Si-Si oxidation in SiH(SiH3)(OH)-SiH3 (Si cluster model) by aqueous H2O2 + HCl, 3 further explicit waters, etchant at 1 mol/L, its parts already together, multistep oxidation / B3LYP-D4/C-PCM (remark: this method missed its lab check) / increase in Gibbs energy at 25 °C across the pair of points setting the barrier in ωB97M-V 92.4 kJ/mol
wurtzite ZnO with Be on 8.33% of the cation sites, (0001) film at -2% biaxial strain, one quasi-random Zn44Be4O48 cell, uniform polarization reversal through the layered hexagonal structure / r²SCAN+rVV10 (remark: not checked against measurements) / ferroelectric switching energy barrier 332.5 meV per formula unit / energy offset of the reversed-polarization state from the starting state, without dopant migration 0.1 meV per formula unit / spontaneous polarisation along c, taken as half the switched charge 96.8 μC/cm²
amorphous ternary oxide containing indium and gallium in a mole ratio of 1 to 2, Ga atom (bonded to 4 O; 2.51 Å from the defect) at interstitial H (charge -1; as a hydroxyl; nearest metals Ga at 2.5 Å, In at 2.7 Å, Ga at 2.8 Å, Ga at 3.0 Å and In at 3.1 Å) / r²SCAN (remark: not checked against measurements; a learned potential made the glass; metals trap two of the electrons, and in HSE06 such forms are almost never as stable as charge +1; without the cell's charged background, about 0.2 eV higher per unit of positive charge; with the core hole its sign may differ) / Ga 1s binding energy shift without final-state effects, relative to the Ga average in the defect-free film -0.16 eV / ΔE_B(Ga 1s, initial state) with respect to the same site in the defect-free cell 0.04 eV
In-Ga-Zn oxide (amorphous, 1:2:1 metal atomic ratio), O atom (bonded to 1 In and 2 Ga; 3.30 Å from the defect) at an O vacancy with one H 3.5 Å away (charge -1; as H on metal; the missing O was bonded to 1 In and 2 Ga; the metals nearest to the vacant site are In at 1.5 Å, Ga at 1.7 Å, In at 2.6 Å, Ga at 2.9 Å and Ga at 3.2 Å) / r²SCAN (remark: such values missed their lab check; a learned potential made the glass; metals trap two of the electrons, and in HSE06 such forms are almost never as stable as charge +1) / ¹⁷O QCC (C_Q) 5.72 MHz / asymmetry parameter of the nuclear quadrupole interaction 0.39
reaction HfCpCl* → Hf(Cp)* + Cl* on Hf/N-terminated HfN(100) / optB88-vdW//rev-vdW-DF2 (remark: the same calculation in rev-vdW-DF2 missed its lab check) / forward activation barrier from the adsorbed reactant 1.12 eV
In-Ga-Zn oxide (amorphous, 1:4:1 metal atomic ratio), Ga atom (bonded to 4 O; 3.75 Å from the defect) at an O vacancy holding two H (charge +2; as one H on metal and a hydroxyl; the missing O was bonded to 1 In, 1 Ga and 1 Zn; nearest metals Ga at 2.0 Å, In at 2.2 Å, Zn at 2.2 Å, Ga at 3.2 Å and Ga at 3.8 Å) / HSE06 on r²SCAN geometries (remark: such values missed their lab check; a learned potential made the glass) / ⁷¹Ga C_Q -12.0 MHz
uncoated hexagonal La2O3 (0001), ordered monolayer of the carboxylic acid C7H6O2 (R-COOH → RCOO* + H*, R = phenyl, H* on a surface anion), 4.99 molecules per nm², 2 per cell / rev-vdW-DF2 (remark: not checked against measurements; includes a rearrangement of the surface) / energy of reaction per attached molecule starting from the unfunctionalised substrate and the gas (negative if downhill) -2.19 eV / area-normalised energy of reaction between the uncoated substrate and the vapour (negative when exothermic) -10.9 eV/nm²
hydroxylated α-Al2O3(0001) slab carrying 15.3 bridging OH groups per square nanometer of surface, surface O atom (bonded to H and 2 Al, and to Co of the adsorbate; donating 2 H bonds to O; level with the adsorbate-free surface's top heavy atom) beside the adsorbed product of the step O-H* + CoCp(CO)2 → O-Co(CO)2* + CpH, coverage 0.73 per nm² / r²SCAN ΔSCF on r²SCAN+rVV10 geometries (remark: its lab check passed, but had no case like this; the product may have lower forms) / binding energy E_b of the oxygen 1s level with respect to the vacuum level of the surface without adsorbates (calibrated to one measured line) 536.32 eV / O 1s core-level shift with respect to the substrate line 2.08 eV / initial-state term of ΔE_B(O 1s) relative to the substrate line 1.76 eV / ΔBE_final(O 1s) vs. substrate peak 0.32 eV
cyclo[CCCH2CH2CCCH2CH2] adsorbed on Ir(100) / r²SCAN+rVV10//rev-vdW-DF2 (remark: the same calculation in rev-vdW-DF2 missed its lab check) / E_f (vs. CH4(g), H2(g)) 6.60 eV
reaction [Zr(C4H3O6)(OH)(H2O)3](aq) ⇌ [Zr(C4H3O6)(OH)2(H2O)2]⁻(aq) + H⁺(aq), ligand, in any protonation state: L-tartrate / ωB97M-V/C-PCM//B3LYP-D4 with no outer waters and a literature proton hydration energy (remark: the same calculation in ωB97M-V/SMD missed its lab check) / ionisation constant pKa at 25 °C 5.9
tetragonal strontium titanate, titanium-site technetium, charge 0, spin 3/2, about C1 symmetry / HSE (remark: some of the distortion may be the host's own) / N↑ − N↓ summed over all O atoms 0.64 electrons / N↑ − N↓ summed over all Sr atoms 0.01 electrons / N↑ − N↓ summed over all Tc atoms 2.22 electrons / N↑ − N↓ summed over all Ti atoms 0.13 electrons
first intermediate in the aqueous cleavage of the Si-Ge bond of SiH2-Ge on an edge of a ten-atom cage cut from silicon and capped with H, as on a (100) face, with Si elsewhere (a cluster model of SiGe) by F⁻, 3 further explicit waters, etchant at 1 mol/L, associative path; at this point: adduct / ωB97M-V/SMD//B3LYP-D4 / Si–Ge(leaving group) Wiberg bond index 0.73 / IAO partial charge of the central Si 0.59 e / IAO atomic charge on the departing Ge atom -0.23 e / Wiberg bond index of the newly formed Si–F bond 0.29
reaction AlH(CH3)2* → AlH(CH3)* + CH3* on the Al/Sc termination of Al3Sc(111) precovered by CH3 at 8.6 per nm², 1.16 nm² cell / optB88-vdW//rev-vdW-DF2 (remark: this method puts whole depositions too far uphill; the layer rearranges into a higher form than its reference, and a lower one may exist) / ΔE_rxn (species adsorbed separately) 1.17 eV
Ga2O3 in the amorphous state, O atom (bonded to 4 Ga; to 3 Ga without the defect; 3.72 Å from the defect) at interstitial H (charge -1; as a hydroxyl; nearest metals Ga at 2.4 Å, Ga at 2.6 Å, Ga at 3.0 Å, Ga at 3.4 Å and Ga at 3.4 Å) / r²SCAN (remark: such values missed their lab check; a learned potential made the glass; metals trap two of the electrons; includes a lasting rearrangement of the glass) / ¹⁷O QCC (C_Q) 3.52 MHz / asymmetry parameter of the nuclear quadrupole interaction 0.31
a-InGaZnO4 (cooling rate 3 K/ps), O atom (bonded to 1 In, 1 Ga and 1 Zn; 2.79 Å from the defect) at an O vacancy with one H 4.4 Å away (charge +1; as H on metal; the missing O was bonded to 2 Ga and 1 Zn; the metals nearest to the vacant site are Ga at 1.8 Å, Ga at 2.0 Å, Zn at 2.7 Å, Zn at 2.9 Å and Zn at 3.2 Å) / LAK on r²SCAN geometries (remark: such values missed their lab check; a learned potential made the glass) / ¹⁷O QCC (C_Q) -4.47 MHz
gas-phase abstraction Co(tmeda)Cl2 + NH2 → Co(CH3N(CH2)CH2CH2N(CH3)CH3)Cl2 + NH3, tmeda: tetramethylethylenediamine / ωB97M-V//ωB97X-D3(BJ) (remark: this method missed its lab check on activation energies) / activation enthalpy at 298 K relative to the separated reactants on the triplet surface 59.6 kJ/mol
vacant O site with H introduced at the defect near the boundary between HfO2 and (001)-oriented Si, 6.5 Å into the amorphous HfO2 from interface 1, the upper (001) face of Si against HfO2 / HSE (remark: one site in one model; shallow levels aren't counted) / stable charge state throughout the Si band gap 1 e
(-111)-oriented monoclinic HfO2 after surface hydroxylation (2.3 × 10¹⁴ terminal and 2.3 × 10¹⁴ bridging OH groups/cm²), Ge atom (in Cl3Ge; bonded to 3 Cl, and to 3 O of the surface) of reacted GeCl4 (split into Cl3Ge (on Hf and O) and Cl (on Hf)), coverage 0.76 per nm² / PBEsol ΔSCF on r²SCAN+rVV10 geometries (remark: not checked against measurements; a 3p hole stands in for the 3d one; other products may be lower) / Ge 3d5/2 binding energy shift relative to Ge bonded to 4 Cl in gas-phase GeCl4 -2.62 eV
alpha-gallium nitride, gallium-site lithium complexed with nitrogen-site sulfur, charge -1, atom: Li with 3 N at 1.96 to 1.97 Å and 1 S at 2.22 Å, part of the defect / PBEsol ΔSCF on r²SCAN geometries (remark: such values missed their lab check, which had only other elements) / Li 1s core-level shift with respect to Li_Ga in the -2 charge state 0.50 eV
Si–H bond of SiH(NH2)2–H, a polysilazane or hydrogen-rich nitride cluster model, cleaved by OH⁻ in water, 3 further explicit waters, etchant at 1 mol/L, associative path / ωB97M-V/C-PCM//B3LYP-D4 (remark: this method missed its lab check) / G_rel of the product complex (25 °C, reference: infinitely separated reactants) -70.7 kJ/mol
interstitial Ta in amorphous Ni60Nb40, relaxed from the largest voids, mean over sites / RPBE on r²SCAN geometries (remark: not checked against measurements; a learned potential made the glass) / E_sol vs. bulk Ta 0.59 eV / saddle-point solution energy of the lowest-barrier hop vs. bulk Ta 2.09 eV
RuCp2 adsorbed on Ru(10-15) precovered with 8.9 CO per nm², 1.69 nm² cell / RPBE//rev-vdW-DF2 (remark: the same calculation in rev-vdW-DF2 missed its lab check on clean surfaces; an adsorbate's ring lies on the surface, and has nearly left its metal) / energy of adsorption (negative = exothermic) 2.85 eV
ordered Hf0.5Zr0.5O2 (space group Pc), hafnium-site scandium complexed with an oxygen monovacancy, polar orthorhombic phase, Hf and Zr in alternate (001) planes, charge +2, spin 1/2, on the O site with 2 Hf and 1 Zr at a mean 2.11 Å, about C1 symmetry, nucleus: Sc with 6 O at 2.05 to 2.24 Å, part of the defect, 2.24 Å from the atom with the most spin / DD-PBE0 on HSE06 geometries (remark: not checked against measurements; the sign means little, as η is near 1) / ⁴⁵Sc quadrupolar coupling constant C_Q -31.8 MHz
pyridine adsorbed on Ge(111), with one Cl on each top Ge atom, coverage 0.80 per nm², intact / rev-vdW-DF2//r²SCAN+rVV10 (remark: not checked against measurements) / adsorption energy, defined as E(adsorbate/surface) − E(surface) − E(free adsorbate) -0.29 eV
2H-aluminum nitride, aluminum-site palladium, charge 0, spin 3/2, about C3v symmetry, nucleus: Al with 4 N at 1.88 to 1.89 Å, 3.11 Å from the atom with the most spin, mean of 3 alike / HSE (remark: the isotropic part lacks core polarization) / isotropic hyperfine parameter a for ²⁷Al -1.28 MHz / ²⁷Al anisotropic hyperfine constant b (A∥ = a + 2b) 0.46 MHz
gaseous SnCl2(PMe3), name: dichloro(trimethylphosphine)tin / G0W0@ωB97X-D3(BJ)//ωB97X-D3(BJ) / E_B of occupied level 1 (numbered from the HOMO, degenerate levels grouped) 8.5 eV
In-Ga-Zn oxide (amorphous, 3:2:1 metal atomic ratio), O atom (bonded to 2 In and 2 Ga; 3.03 Å from the defect) at an O vacancy holding two H (charge +2; as one H on metal and a hydroxyl; the missing O was bonded to 1 In, 1 Ga and 1 Zn; nearest metals Zn at 1.9 Å, Ga at 1.9 Å, In at 2.3 Å, Ga at 3.3 Å and In at 3.7 Å) / r²SCAN (remark: such values missed their lab check; a learned potential made the glass) / ¹⁷O QCC (C_Q) 3.04 MHz / asymmetry parameter of the nuclear quadrupole interaction 0.63
clean InN(10-10), neutral Zn atom on In's site, 1.61 nm² cell / r²SCAN+rVV10 (remark: this method missed its lab check; may include the trapping of the dopant's carrier) / E_seg(6→surface), negative = favourable -1.23 eV / ΔE_seg from layer 6 to layer 2, negative when the atom prefers layer 2 -0.25 eV / E_seg(6→3), negative = favourable -0.28 eV / segregation energy to the 4th atomic layer from the 6th (negative = energetically favored) -0.07 eV
Ni3Si (space group Pm-3m), Rh on Ni's site / r²SCAN (remark: not checked against measurements) / defect formation energy of dissolved Rh, chemical potentials fixed by bulk Rh and bulk Ni 0.19 eV
tin-doped diamond (Fd-3m, 0.781% of C sites substituted, 1.4×10²¹ cm⁻³), periodic array of neutral dopants, at the undoped r2SCAN lattice, no spin-orbit coupling / LAK on r²SCAN geometries (remark: not checked against measurements) / rms electron–impurity matrix element times supercell volume at momentum transfer 0.88 Å⁻¹, 0.00 eV from the band edge 14 eV Å³
amorphous In-Zn oxide (In:Zn = 1:2), O atom (bonded to 3 In and 1 Zn; 3.86 Å from the defect) at interstitial H (charge -1; as a hydroxyl; nearest metals In at 2.4 Å, Zn at 2.5 Å, Zn at 2.5 Å, In at 2.6 Å and Zn at 3.4 Å) / r²SCAN (remark: not checked against measurements; a learned potential made the glass; it may ionize in a larger cell; metals trap two of the electrons, and in HSE06 such forms are almost never as stable as charge +1; without the cell's charged background, about 0.2 eV higher per unit of positive charge; with the core hole its sign may differ) / O 1s binding energy shift without final-state effects, relative to the O average in the defect-free film -0.23 eV / ΔE_B(O 1s, initial state) with respect to the same site in the defect-free cell -0.05 eV
In-Ga-Zn oxide (amorphous, 2:3:1 metal atomic ratio), Ga atom (neighbours O at 1.87, 1.88 and 1.93 Å; H at 1.53 Å; nearest metal Ga at 3.02 Å; 1.53 Å from the defect) at an O vacancy with one H 3.0 Å away (charge -1; as H on metal; the missing O was bonded to 2 Ga and 1 Zn; the metals nearest to the vacant site are Zn at 1.8 Å, In at 2.0 Å, In at 2.5 Å, Ga at 3.3 Å and Ga at 3.5 Å) / r²SCAN (remark: such values missed their lab check; a learned potential made the glass; metals trap two of the electrons, and in HSE06 such forms are almost never as stable as charge +1; includes a lasting rearrangement of the glass) / ⁷¹Ga C_Q -28.8 MHz / asymmetry parameter of the nuclear quadrupole interaction 0.64